First-principles data

We ran transition-state theory on HSE06-D3(BJ)//r2SCAN+rVV10 on GeCl4 adsorbed on SiO₂ (amorphous, dried, strained exposed Si, 1.4 free OH/nm²) (1.45 nm² cell) (remark: not checked against measurements; one patch of a glass that a learned potential made; the slab has a lower form) and found that its Arrhenius activation energy of molecular desorption at 250 °C is 0.60 eV, its decadic logarithm of the molecular desorption rate constant in s⁻¹ at 150 °C is 8.8, its decadic logarithm of the molecular desorption rate constant in s⁻¹ at 250 °C is 10.2, its decadic logarithm of the molecular desorption rate constant in s⁻¹ at 350 °C is 11.1 and its decadic logarithm of the molecular desorption rate constant in s⁻¹ at 450 °C is 11.7.